{"formula": "polar orthorhombic (Pca21) ZrO2 with Y on 9.38% of the cation sites and V on 9.38% of the cation sites", "case": "fully relaxed Zr26Y3V3O64 supercell, one special quasi-random structure", "xc": "r2SCAN+rVV10", "remark": "the polar phase is strongly distorted", "effective coordination number (ECN) of Y": 6.7, "average bond length of Y [angstrom]": 2.270, "effective coordination number (ECN) of Zr": 6.2, "average bond length of Zr [angstrom]": 2.127, "effective coordination number (ECN) of V": 4.6, "average bond length of V [angstrom]": 1.826}
{"formula": "6.25 cat.% Y + 6.25 cat.% Gd co-doped tetragonal Hf0.5Zr0.5O2 (P42/nmc) with compensating O vacancies on 3.12% of O sites", "case": "fully relaxed Hf14Zr14Y2Gd2O62 supercell, one special quasi-random structure", "xc": "r2SCAN+rVV10", "remark": "the tetragonal cell is distorted, and is tetragonal only on average; nearer to cubic than to tetragonal", "effective coordination number (ECN) of Y": 7.9, "average bond length of Y [angstrom]": 2.323, "effective coordination number (ECN) of Hf": 6.7, "average bond length of Hf [angstrom]": 2.133, "effective coordination number (ECN) of Zr": 7.0, "average bond length of Zr [angstrom]": 2.167}
{"formula": "tetragonal (P42/nmc) HfO2 with Y on 6.25% of the cation sites and compensating vacancies on 1.56% of the O sites, with the dopants filling adjacent cation planes in turn, normal to the polar phase's c axis", "case": "stress-free, Hf30Y2O63 cell", "xc": "r2SCAN+rVV10", "effective coordination number (ECN) of Y": 7.6, "average bond length of Y [angstrom]": 2.317, "effective coordination number (ECN) of Hf": 6.7, "average bond length of Hf [angstrom]": 2.137, "effective coordination number (ECN) of O": 3.4, "average bond length of O [angstrom]": 2.146}
{"formula": "monoclinic (P21/c) Hf0.5Zr0.5O2 with Y on 6.25% of the cation sites and F on 3.12% of the anion sites", "case": "stress-free, one quasi-random Hf15Zr15Y2O62F2 cell", "xc": "r2SCAN+rVV10", "effective coordination number (ECN) of Y": 6.8, "average bond length of Y [angstrom]": 2.247, "effective coordination number (ECN) of Hf": 6.7, "average bond length of Hf [angstrom]": 2.129, "effective coordination number (ECN) of Zr": 6.7, "average bond length of Zr [angstrom]": 2.141}
{"formula": "3.12 cat.% Y + 3.12 cat.% Sc co-doped tetragonal Hf0.5Zr0.5O2 (P42/nmc) with compensating O vacancies on 1.56% of O sites", "case": "fully relaxed Hf15Zr15YScO63 supercell, one special quasi-random structure", "xc": "r2SCAN+rVV10", "effective coordination number (ECN) of Y": 7.7, "average bond length of Y [angstrom]": 2.315, "effective coordination number (ECN) of Hf": 6.6, "average bond length of Hf [angstrom]": 2.141, "effective coordination number (ECN) of Zr": 6.8, "average bond length of Zr [angstrom]": 2.157}
{"formula": "yttrium-doped tetragonal Hf0.5Zr0.5O2 (P42/nmc), 6.25% of cation sites, with O vacancies on 1.56% (compensating) plus 1.56% (uncompensated) of O sites", "case": "fully relaxed Hf15Zr15Y2O62 supercell, one special quasi-random structure", "xc": "r2SCAN+rVV10", "effective coordination number (ECN) of Y": 7.7, "average bond length of Y [angstrom]": 2.316, "effective coordination number (ECN) of Hf": 6.6, "average bond length of Hf [angstrom]": 2.136, "effective coordination number (ECN) of Zr": 6.7, "average bond length of Zr [angstrom]": 2.162}
{"formula": "Y/Ta co-substituted ZrO2 (monoclinic, P21/c) with cation fractions of 6.25% and 6.25%, respectively", "case": "polar-phase (001) in-plane lattice, ε∥ = 0%, this phase in its lowest-energy epitaxial orientation, single quasirandom Zr28Y2Ta2O64 supercell", "xc": "r2SCAN+rVV10", "effective coordination number (ECN) of Y": 6.8, "average bond length of Y [angstrom]": 2.252, "effective coordination number (ECN) of Zr": 6.7, "average bond length of Zr [angstrom]": 2.141, "effective coordination number (ECN) of Ta": 6.6, "average bond length of Ta [angstrom]": 2.045}
{"formula": "polar orthorhombic (Pca21) ZrO2 with Y on 12.5% of the cation sites and W on 6.25% of the cation sites", "case": "fully relaxed Zr26Y4W2O64 supercell, one special quasi-random structure", "xc": "r2SCAN+rVV10", "effective coordination number (ECN) of Y": 6.7, "average bond length of Y [angstrom]": 2.267, "effective coordination number (ECN) of Zr": 6.6, "average bond length of Zr [angstrom]": 2.143, "effective coordination number (ECN) of W": 5.5, "average bond length of W [angstrom]": 1.928}